crystal  system  method  remark  harmonic wavenumber (intensity-weighted mean) [cm-1]
OH-terminated α-cristobalite SiO2(101) with 4.9 single Si-OH groups per nm²  band of the O-H stretch of weakly hydrogen-bonded OH bonded to Si (2 modes per cell) at the reacting site before the step O-Ru(C5H5)* + HCOOH → O-Ru(O2CH)* + CpH (earlier: RuCp2 binds at O-H and loses Cp as CpH), in-plane cell area of 1.6 nm²  rev-vdW-DF2  such values missed their lab check in r2SCAN+rVV10  3526